First-principles data

a shorted capacitor of polar (Pca21) Hf0.5Zr0.5O2 (001) between Ta-ended TaN(111) electrodes, 10 cation planes thick, ordered alloy, rock-salt TaN strained to fit the film, abrupt single-domain model, polarization counted from cubic fluorite, at the interface that the polarization points away from
functional: r2SCAN+rVV10
remark: not checked against measurements; an electrode reconstructed
areal density of contacts from the film's Zr to the electrode's Ta: 13.9 per nm²
shortest length of contacts from the film's Zr to the electrode's Ta: 2.99 Å
mean length of contacts from the film's Zr to the electrode's Ta: 3.49 Å